Simulation summary

Crystal, Space group, Theory, Remark, Energy relative to the composition-weighted average of AgCd2GaS4 and AgCd2GaSe4 in their I-42m forms [meV per atom]
orthorhombic AgCd2GaSe2S2, Fmm2, HSE06, doubtful: it includes the strain energy of another functional's geometry, 6.161